{"formula": "Mg2P3SbSi2", "sg": "C2", "xc": "DFT (r2SCAN)", "crystallographic density D_x [g/cm^3]": 2.903, "mean nearest-neighbour (NN) spacing [Å]": 2.363, "lattice parameter a [Å]": 11.92, "b [Å]": 5.837, "unit cell dimension c [Å]": 5.950, "conventional unit cell angle β [degrees]": 118.1}
{"formula": "Al2Li2S3Se", "sg": "C2", "xc": "hybrid DFT (HSE06)", "computed band-gap energy [eV]": 4.4}
{"formula": "CdCu2PbS2Se2", "sg": "C2", "case": "[010], [100] shear strain component = +2.4%", "xc": "PET-MAD-S 1.6 (machine-learned potential)", "strain-induced change in total energy [meV/atom]": 1.155, "τ_shear [GPa]": 0.636}
{"formula": "TiTaIr2", "sg": "Pm", "xc": "SevenNet-l3i5 (machine-learned potential)", "remark": "doubtful", "polycrystalline shear modulus in the Voigt-Reuss-Hill approximation [GPa]": 35.13, "polycrystalline Young's modulus (Hill) [GPa]": 99.88, "VRH Poisson's ratio": 0.422, "polycrystalline longitudinal sound velocity [km/s]": 4.009, "polycrystalline shear wave velocity [km/s]": 1.475, "Θ_D (elastic) [K]": 198.8}
{"formula": "Pb2STe3Zn2", "sg": "Pm", "xc": "OFR2", "CBM effective mass [m₀]": 0.16}
{"formula": "Sc3InN4", "sg": "C2/m", "xc": "DFT (r2SCAN)", "volume per atom [A^3/atom]": 12}
{"formula": "Mn2Ni3Cu", "sg": "P4/mmm", "case": "on the lattice of Mn2Pd3Cu", "xc": "DFT (r2SCAN)", "remark": "doubtful: it relaxed to a cell whose proportions differ from the given one's by over 8%", "total magnetic moment per atom [Bohr magnetons per atom]": 0.0}
{"formula": "CdPb3SSe3", "sg": "Imm2", "case": "(001) biaxial strain, ε = +0.5%", "xc": "mTASK", "computed band-gap energy [eV]": 1.7}
{"formula": "Al2GaInO6", "sg": "R3m", "xc": "DFT (r2SCAN)", "static relative permittivity": 13}
{"formula": "Ga3AlNAs3", "sg": "Pm", "case": "-0.5% biaxial strain in the (001) plane", "xc": "DFT (PBEsol)", "remark": "without LO-TO splitting", "highest Γ-point phonon frequency [cm-1]": 516}
{"formula": "F2Fe2OSe2Sr2", "sg": "I4/mmm", "case": "at a pressure of 12 GPa", "xc": "hybrid DFT (HSE06)", "total magnetic moment per atom [Bohr magnetons per atom]": 0.9}
{"formula": "Br2CdCl2K2", "sg": "I4/mmm", "xc": "DFT (LDA)", "computed minimum direct band gap [eV]": 2.704}